DFT results

When heavily tellurium-doped β-Ga$_{2}$O$_{3}$ (C2/m) with dopants occupying 4.17% of the gallium sites (1.6×10²¹ atoms/cm³) (dopants: neutral and periodic, site neighbors: 6 O, lattice: undoped r2SCAN, site symmetry: m, SOC: off) is calculated with TASK on r2SCAN geometries (remark: not checked against measurements; another form is close in energy, and other methods may prefer it), the mean energy of the second-lowest minority-spin Te p level in the conduction band (above the valence band edge) is 6.68 eV, the bottom of the second-lowest minority-spin Te p level in the conduction band (above the valence band edge) is 6.24 eV, the top of the second-lowest minority-spin Te p level in the conduction band (above the valence band edge) is 7.27 eV, the filling of the second-lowest minority-spin Te p level in the conduction band is 0.0 % and the share on Te of the second-lowest minority-spin Te p level in the conduction band is 36 %.